formula; system; theory; lowest Hirshfeld spin population on one N,N'-dimethylacetamidinato ligand; highest Hirshfeld spin population on one N,N'-dimethylacetamidinato ligand
gaseous In(OH)(Me-amd)2⁺; doublet, cation of: bis(N,N'-dimethylacetamidinato)(hydroxo)indium; ωB97X-D3(BJ); 0.00; 0.98